Relaxed structures from a DFT study of a free-standing 0.74 nm diameter [2-1-10] nanowire of Cu2Al3 (P-3m1); 12 atoms per repeat

They can include metastable forms, forms that only their symmetry keeps from distorting, and reference structures, such as a clean host or a free molecule. Many lattices were held, and may come from another functional.

A wire (7 Al and 5 Cu atoms), relaxed in PBEsol:
12
Lattice="4.0963 0 0 0 18.9 0 0 -9.45 16.3679" pbc="T F F"
Al 2.048 4.923 5.906
Al 0 3.217 6.155
Cu 0 5.819 7.005
Cu 2.048 2.753 7.362
Al 2.048 7.305 7.415
Cu 0 8.217 8.148
Cu 0 1.745 8.323
Cu 2.048 5.094 8.424
Al 0 3.971 8.968
Al 2.048 2.334 9.808
Al 0 6.487 9.794
Al 2.048 4.834 10.899

A wire (7 Al and 5 Cu atoms), relaxed in r2SCAN:
12
Lattice="4.0963 0 0 0 18.9 0 0 -9.45 16.3679" pbc="T F F"
Al 2.048 4.933 5.92
Al 0 3.279 6.194
Cu 0 5.831 6.996
Cu 2.048 2.752 7.351
Al 2.048 7.299 7.432
Cu 0 8.228 8.149
Cu 0 1.74 8.307
Cu 2.048 5.091 8.43
Al 0 3.941 9.008
Al 0 6.453 9.741
Al 2.048 2.335 9.793
Al 2.048 4.817 10.886
